Compound & Method & Result \\
\hline
H-elimination step cyclo[C(CH₂CH₃)(O)CHCHCHCHCH]* → cyclo[C(CH₂CH₃)(O)CHCCHCHCH]* + H* on an Ru(0001) slab & rev-vdW-DF2 & C–H distance in the transition state, breaking bond 1.67 Å; imaginary frequency of the transition state (magnitude, rigid slab) 857 1/cm; net Bader charge of the adsorbate at the transition state -0.96 e; zero-point energy correction to the forward activation energy -0.18 eV \\
*C₆H₆ + *O → *cyclo[CCHCHCHCHCH] + *OH on the (211) facet of Ir & rev-vdW-DF2 & C–H distance in the transition state, breaking bond 1.48 Å; hydrogen-oxygen distance in the activated complex (bond being formed) 1.30 Å; imaginary frequency of the transition state (magnitude, rigid slab) 1776 1/cm; net Bader charge of the adsorbate at the transition state -0.83 e; zero-point energy correction to the forward activation energy -0.21 eV \\
reaction Mo((CH3)3CN)2(N(CH3)2)2* + O* → Mo(CH3C(CH2)(CH3)N)((CH3)3CN)(N(CH3)2)2* + OH* on Mo(321) & rev-vdW-DF2 & C–H distance in the transition state, breaking bond 1.64 Å; hydrogen-oxygen distance in the activated complex (bond being formed) 1.08 Å; imaginary frequency of the transition state (magnitude, rigid slab) 590 1/cm; net Bader charge of the adsorbate at the transition state -3.01 e; zero-point energy correction to the forward activation energy -0.11 eV \\
the reaction CH3O* → HCHO* + H* on Al/Sc-terminated Al3Sc(111) & rev-vdW-DF2 & C–H distance in the transition state, breaking bond 1.72 Å; imaginary frequency of the transition state (magnitude, rigid slab) 894 1/cm; net Bader charge of the adsorbate at the transition state -1.69 e; zero-point energy correction to the forward activation energy -0.19 eV \\